Computed values

According to rev-vdW-DF2, the transition state for diffusion of O into the Cu(111) surface (the most weakly bound atom of an adsorbed layer of 5.9 O atoms/nm² (3 per cell), with the others left on the surface, between its most stable site up to 2.15 Å deep and that 2.15 to 4.3 Å deep) (remark: the saddle leads to a state with another adatom moved) has a lower of the two O vibrational frequencies perpendicular to the path (host atoms fixed) of 623 1/cm and a higher frequency of the two O modes orthogonal to the reaction coordinate in a rigid host of 638 1/cm.
At the HSE06 ΔSCF on r²SCAN+rVV10 geometries level, an F atom (bonded to Ga of the surface) of reacted ClF3 (split into Cl (on As and In), F (on Ga), F (on In) and F (on Ga and In)) on clean In0.5Ga0.5As(110) surface (at a coverage of 0.69/nm²) (remark: its lab check passed, but had no case like this; the alloy is an ordered stand-in; other products may be lower) shows a F 1s core-level binding energy (CLBE, from the surface's pre-adsorption vacuum level, aligned to one measured peak) of 688.32 eV.
According to r2SCAN, C_Si at the coincidence interface of tetragonal MoSi2(110) with TiN(001) (one solute per 1.06 nm² of interface, lattice-matched at 6:12 surface cells with a 1.7° twist, mismatch strain of 2.7% and -3.8% taken up by TiN) (remark: this method missed its lab check; an idealized interface, with no sites tried inside the TiN) has a Rice-Wang change in work of separation per solute atom, solute on the MoSi2 fracture surface (negative if embrittling) of 0.64 eV and a change in work of separation per unit area, solute on the MoSi2 fracture surface of 0.10 J/m^2.
According to PBEsol, vacancy-compensated Sr-doped Pca2₁ Hf0.5Zr0.5O2, Sr on 3.12% of cation sites and vacancies on 1.56% of O sites (biaxially strained (+1%) (111) film, single Zr16Hf15SrO63 SQS, coherent polarization reversal through the tetragonal structure) (remark: not checked against measurements) has a polarization reversal barrier of 45.2 meV per formula unit, an energy of the switched state referenced to the as-built state, dopants staying on the same sites of 21.1 meV per formula unit and a half of the polarisation reversal 2P_s along the c-axis of 47.0 μC/cm2.
According to r²SCAN+rVV10, a coherent, periodic (001) multilayer of perovskite-phase BaTiO3 and BaZrO3 (2:2 cation layers per repeat, no external stress) (remark: not checked against measurements) has a ΔE vs. 0.5 BaTiO3 (perovskite) + 0.5 BaZrO3 (perovskite) of 31.2 meV per formula unit.
According to HSE06, a defect pair of zirconium-site aluminum and oxygen-site nitrogen (Al_Zr–N_O) in monoclinic zirconium(IV) oxide (charge +3, spin 1/2, on the O site with 3 Zr at a mean 2.09 Å, about C1 symmetry, nucleus: Zr with 6 O at 2.01 to 2.28 Å and 1 N at 2.86 Å, 2.86 Å from the atom with the most spin) (remark: the isotropic part is numerically unsure by about 3 MHz; the isotropic part lacks core polarization) has an isotropic component of the ⁹¹Zr hyperfine tensor of 4.21 MHz.
At the RPBE level, an ordered alloy with nickel at a site fraction x = 1/16 on the molybdenum sublattice of molybdenum (Im-3m, #229) (charge-neutral Mo15Ni cell with Pm-3m symmetry, uniaxial tensile loading along [100], all other stress components relaxed to zero) shows a true tensile stress σ at ε = 11.9% of 21.8 GPa, a true tensile stress σ at ε = 12.5% of 21.7 GPa, a true tensile stress σ at ε = 13.1% of 21.4 GPa, a true tensile stress σ at ε = 13.8% of 20.9 GPa and a true tensile stress σ at ε = 15% of 19.7 GPa.
According to RPBE//rev-vdW-DF2, AlH(CH3) adsorbed on Al/Ni-terminated NiAl(110) precovered with 3.0 Me-amd per nm² (1.64 nm² cell, Me-amd: N,N'-dimethylacetamidinate) (remark: the same calculation in rev-vdW-DF2 missed its lab check on clean surfaces; the clean surface's cell may differ in width) has a weakening of adsorption relative to the clean surface (positive if weaker) of 0.94 eV.
According to DD-r²SCAN, F on O's site next to Si on Hf's site in HfSiO4 (I41/amd) (in its lowest form at each charge) (remark: not checked against measurements) has a trap level Et − Ev (0/-) of 6.23 eV, a pressure coefficient of ε(0/-1) − EV of 41 meV/GPa and a d[EC − ε(0/-1)]/dP of -17 meV/GPa.
At the B3LYP-D4/C-PCM level, the Si–Ge oxidation reaction between HO2⁻ and the SiF3–Ge(SiH3)3 molecular cluster model of SiGe in aqueous solution (3 extra explicit H2O, [etchant] = 1 M, multistep oxidation pathway) (remark: this method missed its lab check; ωB97M-V's barriers for Ge and SiGe are far above those from measured etch rates) shows a Gibbs free energy at 25 °C of the upper point relative to the lower point (points taken from the ωB97M-V barrier) of 18.5 kJ mol⁻¹.
At the ωB97M-V//ωB97X-D3(BJ) level, gaseous Co(acac)(C4H6) (name: (acetylacetonato)(butadiene)cobalt) (remark: spin-contaminated) shows a Co 3d character of the orbital vacated on vertical ionization of 94 %, a C 2p character of the orbital vacated on vertical ionization of 5 % and a hole-orbital RMS radius (vertical ionisation) of 1.0 angstrom.
According to r²SCAN with HSE06 band edges, silicon-site niobium (Nb_Si) in β-trisilicon tetranitride (remark: less sure for a partly filled d or f shell; an unsure finite-size correction; the host's gap may be too narrow; this method missed its lab check) has a trap level Et − Ev (-/3-) of 5.14 eV and a trap depth Ec − Et (-/3-) of 0.62 eV.
At the ωB97M-V/SMD//B3LYP-D4 level, the aqueous cleavage of the Si-O bond of SiF3-OAl(OH)3⁻ (a cluster model of a silicate of Al) by water (helped by H3PO4) (3 extra explicit H2O, [etchant] = 1 M, associative pathway) (remark: this method missed its lab check; the vibrations don't confirm a saddle; includes the metal's uptake of water; the metal may hold too few waters; forms with a further bridge, which can be much lower, were left out) shows an electronic energy of the fifth transition state (Si–O bond breaking) relative to the isolated reactants of -62.6 kJ mol⁻¹.
According to HSE06, a defect pair of a bismuth substitutional and a sulfur substitutional (Bi_Ge–S_Ge) in diamond-cubic germanium (at the measured lattice, charge 0, spin 1/2, about Cs symmetry, nucleus: Ge with 4 Ge at 2.45 Å, 6.15 Å from the atom with the most spin, mean of 2 alike) (remark: this charge is never the stable one; sensitive to the k-mesh) has a N↑ − N↓ in the atom's Voronoi cell of 0.026 electrons, an integrated s spin density inside the atomic PAW sphere of 0.004 electrons, a spin-up minus spin-down p occupation in the atom's PAW sphere of 0.011 electrons and a d-projected spin magnetization within the atom's PAW sphere of 0.001 electrons.
According to LAK on r²SCAN geometries, an O atom (bonded to 1 In, 1 Ga and 1 Zn; 2.79 Å from the defect) at an O vacancy holding one H (charge +1; as H on metal; the missing O was bonded to 1 Ga and 3 Zn; nearest metals Ga at 1.8 Å, Zn at 2.1 Å, Zn at 2.4 Å, Zn at 2.5 Å and In at 3.2 Å) in amorphous phase of In-Ga-Zn-O with 3:2:1 cation stoichiometry (remark: such values missed their lab check; a learned potential made the glass) has an oxygen-17 quadrupolar coupling C_Q of 3.35 MHz.
At the r²SCAN+rVV10 level, the reaction C2H5* + H* → C2H6(g) (recombinative desorption) at a threefold atom at the trench's edge and the dimer atom that it bears (In-C2H5 and As-H) on otherwise pristine InAs(001)-(2×4)β2 (lateral cell area of 2.96 nm²) (remark: not checked against measurements) shows a ΔE to the non-interacting products (reaction energy) of -0.29 eV, a reaction energy to the adsorbed products, before desorption of -0.61 eV and an energy required to desorb the gaseous product of 0.32 eV.
At the TASK on r²SCAN geometries level, crystalline InAlP2 (P-4m2) with 3.4×10²⁰ cm⁻³ of Zn impurities at 3.12% Al-site occupancy (ordered alloy, periodically repeated neutral dopants, lattice constants fixed at the undoped r2SCAN values, no SOC) (remark: not checked against measurements) shows an energy of the conduction valley at 0.21 of the way from Γ to Z relative to the band edge in the undoped host of 0.113 eV, a doping-induced change in the energy of the conduction valley at 0.21 of the way along Γ→Z relative to the CBM of -0.007 eV, an energy of the conduction valley at R relative to the band edge in the undoped host of 0.117 eV and a doping-induced change in the energy of the R-point electron valley above the conduction band edge of -0.013 eV.
At the RPBE-D3(0) on r²SCAN+rVV10 geometries level, one H atom on free-standing monolayer 1H-MoS2 lacking two S atoms, one from each face and as near each other as possible (remark: r2SCAN+rVV10 missed the one such barrier measured; partly strain, at r2SCAN+rVV10's lattice constant) shows a transition-state energy for permeation relative to the free atom of -2.21 eV, an energy relative to ½ H2 at the transition state for passing through of 0.07 eV and a transition-state energy for passing through, relative to an adatom on the pristine sheet of -1.53 eV.
At the HSE06 level, gallium-site lead (Pb_Ga) in β-gallium sesquioxide (C2/m, #12) (charge 0, spin 1/2, on the Ga site with 6 O at a mean 2.00 Å, about Cs symmetry, nucleus: Ga with 6 O at 1.92 to 2.10 Å, 5.49 Å from the atom with the most spin, mean of 2 alike) (remark: this charge is never the stable one; the isotropic part lacks core polarization) shows a smallest-magnitude principal value of the ⁶⁹Ga hyperfine tensor of 13.9 MHz, an intermediate-magnitude principal value of the ⁶⁹Ga hyperfine tensor of 14.0 MHz and a largest-magnitude principal value of the ⁶⁹Ga hyperfine tensor of 14.5 MHz.
According to r2SCAN, magnesium-site niobium (Nb_Mg) in magnesium monoxide (Fm-3m, #225) (spin magnetic moments of 2 and 3 μB in charge states +1 and 0, respectively) (remark: such values missed their lab check) has a relaxation energy in charge state +1, from the equilibrium geometry of charge state 0 of 1.19 eV, a Huang–Rhys factor S for relaxation in charge state +1 from the geometry of charge state 0 of 15, an effective mode energy in charge state +1, one-dimensional +1/0 configuration coordinate of 78 meV, a relaxation energy in charge state 0, from the equilibrium geometry of charge state +1 of 1.23 eV, a Huang–Rhys factor S for relaxation in charge state 0 from the geometry of charge state +1 of 15 and an effective mode energy in charge state 0, one-dimensional +1/0 configuration coordinate of 77 meV.
According to HISS, a defect pair of interstitial hydrogen and the oxygen self-interstitial (H_i–O_i) in m-hafnium(IV) oxide (total magnetization (μB): 1 for q = +2, 0 for q = +1, metastable minimum for q = +2) (remark: the pair isn't bound at some charges; one charge is only metastable; from an extrapolated curve; such values missed their lab check) has a relaxation energy in charge state +1, from the equilibrium geometry of charge state +2 of 1.45 eV and a Huang–Rhys factor S for relaxation in charge state +1 from the geometry of charge state +2 of 44.
At the HSE06-D3(BJ) on r²SCAN+rVV10 geometries level, the AbC AbC-stacked SnSSe/SnSe2 heterobilayer with SnSSe on top, ordered Se-Sn-S from the bottom (bottom-up stacking notation, uppercase anions, strained into a commensurate 1×1 cell) (remark: not checked against measurements) shows a potential step (top vacuum minus bottom vacuum) of -316.3 mV.
According to r²SCAN ΔSCF, a defect pair of a platinum substitutional and an antimony substitutional (Pt_Si–Sb_Si) in elemental silicon-I (charge +1, atom: Si with 1 Pt at 2.34 Å and 3 Si at 2.35 to 2.38 Å, 2.3 Å from the defect) (remark: such values missed their lab check; one k-point can split like atoms by about 0.3 eV; the frozen core may make Si's shifts 10 to 20% too large) has an initial-state term of ΔEB(Si 2p) (defective minus perfect crystal) of 0.63 eV.
At the DLPNO-CCSD(T)/CBS//B3LYP-D4 plus ωB97M-V/SMD solvation level, Si-C bond rupture in the SiF3-C2H5 model cluster by acid hydrolysis with H3O⁺(aq), representing a pristine or plasma-processed low-k film (3 extra explicit H2O, [etchant] = 1 M, associative pathway) (remark: this method missed its lab check; probably too high, as the hydronium must stay beside the bond) shows a ΔG‡ at 25 °C (maximum rise in G from the reactants or any prior minimum) of 195.4 kJ mol⁻¹ and a log10(k_Eyring/s⁻¹) per bond at 25 °C with 1 mol/L etchant of -21.4.